{"compound": "La2Cu4Ge3Si", "space_group": "P-4m2", "method": "DFT (r2SCAN)", "remark": "metallic, and in good metals electrons carry most of the heat", "bulk over shear modulus": 1.99, "longitudinal sound speed [km/s]": 4.88, "transverse sound speed [km/s]": 2.68, "mean sound speed [km/s]": 2.98, "Debye temperature [K]": 340, "minimum lattice thermal conductivity [W/(m K)]": 0.83}
{"compound": "MnNiPtAl", "space_group": "I-4m2", "method": "DFT (r2SCAN)", "quadrupole coupling size (Ni) [MHz]": 11.1, "highest NQR line (Ni) [MHz]": 5.54, "field gradient Vzz (Al) [×10²¹ V/m²]": 0.07, "field gradient's asymmetry (Al)": 0.00, "quadrupole coupling size (Al) [MHz]": 0.236, "highest NQR line (Al) [MHz]": 0.071}
{"compound": "Sm6WO12", "space_group": "R-3", "method": "DFT (r2SCAN)", "hole mass (in the ab plane) [m_e]": 2.6, "hole mass (along c) [m_e]": 9.1}
{"compound": "SmMn(SeO3)2Cl", "space_group": "P-1", "method": "r²SCAN+U", "elastic constant (C44) [GPa]": 26.4, "elastic constant (C55) [GPa]": 29.9, "elastic constant (C66) [GPa]": 19.7, "elastic constant (C14) [GPa]": 5.3, "elastic constant (C15) [GPa]": 1.6, "elastic constant (C16) [GPa]": -1.9}
{"compound": "Pt5In", "space_group": "Cmmm", "method": "DFT (r2SCAN)", "energy of formation [eV/atom]": -0.3}
{"compound": "Cs2KCa2Cl7", "space_group": "I4/mmm", "method": "r²SCAN+rVV10", "nearest neighbours (Ca–Cl) [Å]": 2.67, "nearest neighbours (Cs–Cl) [Å]": 3.41, "nearest neighbours (K–Cl) [Å]": 3.68}
{"compound": "Y6CuBi2", "space_group": "P-62m", "method": "r²SCAN+rVV10", "states at the Fermi level [per eV per atom]": 0.61}
{"compound": "C16H15BrN2OS2", "space_group": "P-1", "method": "r²SCAN+rVV10", "nearest neighbours (C–Br) [Å]": 1.91}
{"compound": "Zr3NbZn2", "space_group": "Cmmm", "method": "DFT (r2SCAN)", "unscreened plasma energy of free electrons [eV]": 2.59, "least unscreened plasma energy over polarisations [eV]": 2.50, "lowest plasmon [eV]": 16.03, "sunlight absorbed by an opaque piece [%]": 40, "daylight through a 10 nm film [%]": 19, "width of hyperbolic range [eV]": 0.00}
{"compound": "C5H5ClCuN3O2", "space_group": "P21/c", "method": "r²SCAN+rVV10", "distance to the next valence band [eV]": 0.00}
{"compound": "ScTiMo2C3", "space_group": "Cm", "method": "DFT (r2SCAN)", "colour CIELAB (L*)": 76, "colour CIELAB (a*)": -2, "colour CIELAB (b*)": 4, "colour CIELAB (C*)": 5}
{"compound": "Nb2NiTe2Se4", "space_group": "C2/m", "method": "r²SCAN+rVV10", "field gradient Vzz (Ni) [×10²¹ V/m²]": -7.78, "field gradient's asymmetry (Ni)": 0.17, "quadrupole coupling size (Ni) [MHz]": 30.5, "highest NQR line (Ni) [MHz]": 15.3, "field gradient Vzz (Nb) [×10²¹ V/m²]": 2.83, "field gradient's asymmetry (Nb)": 0.89}